DFT results

compound  symmetry  system  method  result  experiment
Ge7C  No. 215  -  MACE-MPA-0 (machine-learned potential)  bulk modulus K 78 GPa  -
body-centered cubic tungsten(110)  -  thickness t = 6.8 Å  optB88-vdW  electron work function 5.0 eV  work function 5.3 eV (bcc, single crystal, (110) face, thermionic emission)
Mn2CoNi  No. 123  -  PET-OMat-S (machine-learned potential)  Voigt–Reuss–Hill shear modulus 73.67 GPa; Young's modulus (Voigt–Reuss–Hill average) 192.8 GPa; single-crystal elastic constant C11 225.9 GPa; single-crystal elastic constant C12 147.5 GPa; single-crystal elastic constant C13 132.6 GPa; single-crystal elastic constant C33 235.3 GPa  -
TiMoSi4(110)  No. 22  thickness t = 4.1 Å  DFT (PBEsol)  calculated electronic band gap 0.0 eV  -